Si on C's site near the interface of nitrided SiO2 on the polar faces of 4H-SiC, 5.8 Å into the 4H-SiC from interface 2, the C face, (000-1), of 4H-SiC against nitrided SiO2, at a site bonded to 4 Si by r²SCAN (remark: one site in one model; the same calculation in HSE06 missed its lab check) → thermodynamic transition level ε(+1/0) relative to the 4H-SiC valence band maximum 0.11 eV